Simulation summary

TiAt2 (P-3m1, #164) by r²SCAN+rVV10 (remark: without LO-TO splitting) => highest-frequency Γ mode without LO–TO splitting 197 1/cm
FeYF5 (C2/c, #15) by r²SCAN+U => vib. free energy (50 K) 46 meV/atom, vib. free energy (100 K) 43 meV/atom, vib. free energy (200 K) 29 meV/atom, vib. free energy (298 K) 6 meV/atom, vib. free energy (600 K) -106 meV/atom, vib. free energy (1000 K) -312 meV/atom
AgMnVO4 (Pnma) by r²SCAN+U => specific heat capacity at constant volume c_V (T = 298 K) 0.497 J g⁻¹ K⁻¹
RuFeTe4 (P2/m, #10), at 600 K by r2SCAN meta-GGA => ω at 50% κ_ph accumulation (100 nm grains) 85 1/cm, ω at 90% κ_ph accumulation (100 nm grains) 152 1/cm